hexagonal La2O3 (P-3m1, #164), H_i-H_i pair, charge -1, spin 1/2, about C2 symmetry, nucleus: La with 7 O at 2.35 to 2.76 Å, 4.81 Å from the atom with the most spin, mean of 2 alike by DD-PBE0 on HSE06 geometries (remark: this charge is never the stable one; the isotropic part lacks core polarization) → isotropic ¹³⁹La hyperfine coupling a 21.8 MHz, axial ¹³⁹La hyperfine coupling b (A∥ = a + 2b) 3.42 MHz